DFT results

* AlMe3 adsorbed on β-Si3N4(0001) with 6.0 F and 6.0 NH per nm², coverage 0.67 per nm², intact: r²SCAN+rVV10 (remark: at best metastable, as a reacted form is lower in r2SCAN+rVV10) surface deformation energy 0.06 eV, adsorbate distortion energy 0.08 eV, adsorbate-slab interaction energy, excluding deformation energies -0.87 eV, nonlocal dispersion component of E_ads -0.31 eV
* amorphous 1:3:2 indium-gallium-zinc oxide, Ga atom (bonded to 4 O; 3.67 Å from the defect) at interstitial H (charge -1; as a hydroxyl; nearest metals Ga at 2.4 Å, Zn at 2.5 Å, In at 3.1 Å, Ga at 3.4 Å and Zn at 3.7 Å): HSE06 on r²SCAN geometries (remark: such values missed their lab check; a learned potential made the glass; it may ionize in a larger cell; metals trap two of the electrons, and in HSE06 such forms are almost never as stable as charge +1) ⁷¹Ga quadrupolar coupling constant C_Q -10.8 MHz